Calculated properties

Within PBEsol, IrIn2O6 (space group Pnnm) is found to have a lowest optical phonon frequency at Γ (imaginary shown as negative) of 64.53 cm-1.
Within PBEsol, Pd3Te (space group I-4) is found to have a lowest optical phonon frequency at Γ (imaginary shown as negative) of 28.02 cm-1.
Within PBEsol, Rb2KCoH6 (space group Fm-3m) is found to have a lowest optical phonon frequency at Γ (imaginary shown as negative) of 86.51 cm-1.
Sc4Ru3Co (space group I4/mmm) was studied in PBEsol, where its lowest optical phonon frequency at Γ (imaginary shown as negative) equals 132.8 cm-1.